Simulation summary

1. Fe<sub>3</sub>Rh (Fm-3m): phonons alone in PBEsol, with the spins held in order, at 300 K electronic mean free path ℓ (300 K, phonon scattering only) 19.9 nm, phonon-limited electrical resistivity at 300 K 7.51 μΩ·cm
2. defect chalcopyrite ZnGa<sub>2</sub>Se<sub>4</sub> (I-4): HSE calculated direct band gap 2.57 eV [lab value: band gap 2.2 eV (defect chalcopyrite, 298 K, approximate)]